First-principles data

compound & system & theory & remark & oxygen-17 quadrupolar coupling C_Q [MHz] \\
\hline
amorphous InGaZnO$_4$ with a low mass density of 5.24 g cm⁻³ & O atom (bonded to 1 In and 2 Zn; 2.97 Å from the defect) at interstitial H (charge -1; as H on metal; nearest metals Zn at 1.6 Å, In at 2.0 Å, Ga at 2.9 Å, Ga at 3.1 Å and In at 3.3 Å) & HSE06 on r²SCAN geometries & such values missed their lab check; a learned potential made the glass; usually not the lowest form at this charge & 5.93 \\